{"compound": "CaY2As2(1 0 0)", "space_group": "P4/mbm", "system": "7.8-Å-thick slab", "method": "DFT-r2SCAN", "E_surf [J m⁻²]": 1.37}
{"compound": "GeSiO4", "space_group": "Cmmm", "system": "(010) surface, 6.1 Å film", "method": "DFT-PBEsol", "E_surf [J m⁻²]": 0.91}
{"compound": "ScGeSe(1 0 0)", "space_group": "P4/nmm", "system": "7.3-Å-thick slab", "method": "DFT-PBEsol", "E_surf [J m⁻²]": 1.02}
{"compound": "Ta2Mn(0 0 1)", "space_group": "I4/mmm", "system": "19.3-Å-thick slab", "method": "DFT (LDA)", "remark": "doubtful: it includes the strain energy of another functional's geometry", "E_surf [J m⁻²]": 3.51}
{"compound": "MnPt3Cu(0 1 0)", "space_group": "Cmcm", "system": "9.2-Å-thick slab", "method": "SevenNet-0 (machine-learned potential)", "remark": "not the ground state", "E_surf [J m⁻²]": 1.17}
{"compound": "CaCoGa4(0 0 1)", "space_group": "Pmma", "system": "13.5-Å-thick slab", "method": "SG4", "remark": "doubtful: it includes the strain energy of another functional's geometry", "E_surf [J m⁻²]": 1.07}
{"compound": "RuO2(1 0 0)", "space_group": "C2/m", "system": "13.8-Å-thick slab", "method": "DFT-PBEsol", "E_surf [J m⁻²]": 1.19}
{"compound": "PbSe(10-10)", "space_group": "P6_3/mmc", "system": "10.9-Å-thick slab", "method": "PET-OMAD-S (machine-learned potential)", "E_surf [J m⁻²]": 0.35}
{"compound": "W2Pt3Pd(1 1 0)", "space_group": "Pmm2", "system": "6.8-Å-thick slab", "method": "DFT-PBEsol", "E_surf [J m⁻²]": 2.35}
{"compound": "Cr2Rh3Zn", "space_group": "P4/mmm", "system": "(110) surface, 4.2 Å film", "method": "DFT-PBEsol", "E_surf [J m⁻²]": 2.11}
{"compound": "Hf2Au3(0 0 1)", "space_group": "P4/nmm", "system": "14.9-Å-thick slab", "method": "DFT-r2SCAN", "E_surf [J m⁻²]": 2.86}
{"compound": "Au8Al(1 0 0)", "space_group": "C2/m", "system": "17.6-Å-thick slab", "method": "DFT-r2SCAN", "E_surf [J m⁻²]": 1.07}
{"compound": "Li2RaGeSe4(1 0 0)", "space_group": "I-42m", "system": "10.5-Å-thick slab", "method": "DFT-PBEsol", "E_surf [J m⁻²]": 0.41}
{"compound": "InAl2NAs2(11-20)", "space_group": "P3m1", "system": "9.6-Å-thick slab", "method": "DFT-PBEsol", "E_surf [J m⁻²]": 0.67}
{"compound": "Ca6ZnAl(1 0 0)", "space_group": "I4/mmm", "system": "10.5-Å-thick slab", "method": "DFT-PBEsol", "E_surf [J m⁻²]": 0.60}
{"compound": "LaNiGa3", "space_group": "I-4m2", "system": "(100) surface, 6.3 Å film", "method": "MACE-MPA-0 (machine-learned potential)", "E_surf [J m⁻²]": 1.01}
{"compound": "Cs2NaCrF6", "space_group": "Fm-3m", "system": "(110) surface, 9.2 Å film", "method": "DFT-PBEsol", "E_surf [J m⁻²]": 0.39}
{"compound": "Ti2MoAu(1 1 0)", "space_group": "Fm-3m", "system": "6.7-Å-thick slab", "method": "r²SCAN+SOC", "remark": "doubtful: it includes the strain energy of another functional's geometry", "E_surf [J m⁻²]": 2.16}
{"compound": "RuNi4Al5", "space_group": "C2/m", "system": "(100) surface, 5.9 Å film", "method": "DFT-PBEsol", "E_surf [J m⁻²]": 2.18}
{"compound": "La2Pd6Al(10-11)", "space_group": "R-3m", "system": "9.6-Å-thick slab", "method": "DFT-r2SCAN", "E_surf [J m⁻²]": 1.17}
{"compound": "SnGeBi2Se5(0 1 0)", "space_group": "Cm", "system": "8.7-Å-thick slab", "method": "SCAN+rVV10", "remark": "doubtful: it includes the strain energy of another functional's geometry", "E_surf [J m⁻²]": 0.33}
{"compound": "RuCu2Al6(10-10)", "space_group": "P-3m1", "system": "10.5-Å-thick slab", "method": "PET-MAD-S 1.6 (machine-learned potential)", "E_surf [J m⁻²]": 1.66}
{"compound": "ordered Hf0.7Zr0.3(1 0 0)", "space_group": "Immm", "system": "9.6-Å-thick slab", "method": "HSEsol", "remark": "doubtful: it includes the strain energy of another functional's geometry", "E_surf [J m⁻²]": 1.86}
{"compound": "HfZrTi2N4(1 1 0)", "space_group": "P4mm", "system": "8.8-Å-thick slab", "method": "DFT-r2SCAN", "E_surf [J m⁻²]": 1.48}